First-principles data

r²SCAN predicts that Ni2BiAs [Pbcm] has an unscreened Drude ħω_p of 4.91 eV, a lowest principal unscreened plasma frequency of 4.68 eV, a lowest plasmon energy of 17.77 eV, a plasmonic figure of merit −ε′/ε″ at 633 nm of 0.61, an αs (opaque sample) of 32 % and a VLT (10 nm film) of 29 %. r2SCAN+rVV10 gives AgTe [C2/m] a dip position in the reflection spectrum of 440 nm and a reflectance at the dip of 30 %. r²SCAN gives SrZnOSe [Cmc2_1] a bulk elastic modulus of 62 GPa. r²SCAN predicts that Mg3PdPt2 [Cmmm] has a NN Mg–Pt separation of 2.73 Å and a NN Mg–Pd separation of 2.74 Å. r²SCAN predicts that Ti2Pt9Ga [P4/mmm] has an ε2 at 0.5 eV excluding the intraband (Drude) term of 19, an ε2 at 0.75 eV excluding the intraband (Drude) term of 36, an ε2 at 1 eV excluding the intraband (Drude) term of 47, an ε2 at 1.25 eV excluding the intraband (Drude) term of 39, an ε2 at 1.5 eV excluding the intraband (Drude) term of 34 and an ε2 at 2 eV excluding the intraband (Drude) term of 40. r2SCAN+rVV10 predicts that Ba2ScBi2 [Ibam] has a magnitude of ms(Sc) with SOC of 0.51 μB. r²SCAN gives Hf4CoCuP2 [Pm] a Fermi-level DOS including spin-orbit effects of 0.48 per eV per atom and an atomisation energy per atom including spin-orbit effects of 5.82 eV/atom. r²SCAN gives BaPd3In5 [Cmcm] an average Bader volume per Ba atom of 30.2 Å3, an average Bader volume per Pd atom of 24.5 Å3 and an average Bader volume per In atom of 22.5 Å3. r²SCAN predicts that PrPdGa [Pnma] has a Pr 5d partial density of states at the Fermi level per eV per Pr atom of 0.73, a Pd 4d partial density of states at the Fermi level per eV per Pd atom of 0.17, a Ga 4s partial density of states at the Fermi level per eV per Ga atom of 0.044 and a Ga 4p partial density of states at the Fermi level per eV per Ga atom of 0.63. r²SCAN predicts that Y2ZnSe [Cmcm] has an atomic volume of 24 Å3/atom. r²SCAN predicts that BaZrSi2O7 [C2] has a 11 component of the elastic stiffness tensor in Voigt notation of 295 GPa, a 12 component of the elastic stiffness tensor in Voigt notation of 78.8 GPa, a 13 component of the elastic stiffness tensor in Voigt notation of 95.1 GPa, a 22 component of the elastic stiffness tensor in Voigt notation of 169 GPa, a 23 component of the elastic stiffness tensor in Voigt notation of 117 GPa and a 33 component of the elastic stiffness tensor in Voigt notation of 203 GPa. r²SCAN predicts that LaBi5O9 [Cm] has a hole density-of-states effective mass of 9.6 m0, an effective DOS Nv (T = 300 K) of 7.4e+20 cm^-3 and a ΔE(VB1–VB2) of 0.20 eV. r²SCAN gives Ca2Pd5Au5 [Pmmm] a spectral width of the hyperbolic regime of 0.00 eV and an avg. Im ε_inter for λ from 800 to 2500 nm of 26. r2SCAN+U predicts that RbTi4O8 [Cm] has an electron effective mass along [010] of 1.4 m0 and an electron m* (∥ a) of 31 m0. r²SCAN predicts that Y4Pt3Ga [Pmm2] has a Fermi-level DOS including spin-orbit effects of 0.64 per eV per atom. r²SCAN predicts that CrCoAs [Pnma] has a density of states at the Fermi energy of 0.35 per eV per atom. r²SCAN gives Ce2Ir5B2 [R-3m] an E_form of -0.8 eV/atom. r2SCAN shifted to the HSE06 gap gives BaEu2ZnO5 [Pnma] a refractive index n along [100] at λ = 589 nm of 2.18, a nb(589 nm) of 2.21 and an index of refraction along c at a wavelength of 589 nm of 2.13. r²SCAN predicts that MgTiAuIn [P4mm] has a density of states at the Fermi energy of 0.37 per eV per atom. r²SCAN predicts that EuMgPd [Pnma] has a real permittivity ε′ at 633 nm of -7.3 and an imaginary part of the dielectric constant at a wavelength of 633 nm of 14. r²SCAN predicts that silicon(IV) oxide [C2/m] has a number of 3p electrons per silicon atom in filled states of 0.9, a VBM-referenced center of mass of the occupied Si 3p partial DOS of -4.64 eV, a number of 2p electrons per oxygen atom in filled states of 5.2 and a VBM-referenced center of mass of the occupied O 2p partial DOS of -2.78 eV. r²SCAN predicts that CuPtSe3 [C2/m] has a Fermi-level DOS including spin-orbit effects of 0.56 per eV per atom. Measurements on CuSeO4·5H2O (P-1) find a Curie-Weiss temperature of 0.05 K (paramagnetic Cu sublattice at (1/2,1/2,0) only, NMR). r2SCAN+U+rVV10 predicts that CuSeO4·5H2O [P-1] has a paramagnetic Curie temperature θp of -0.33 K. r2SCAN+rVV10 predicts that Rb2LiPaTe4 [P2/m] has a number of 4p electrons per rubidium atom in filled states of 6.0, a VBM-referenced center of mass of the occupied Rb 4p partial DOS of -11.13 eV, a number of 6d electrons per protactinium atom in filled states of 2.8, a number of 5f electrons per protactinium atom in filled states of 1.7, a VBM-referenced center of mass of the occupied Pa 5f partial DOS of -0.86 eV and a number of 5s electrons per tellurium atom in filled states of 1.7.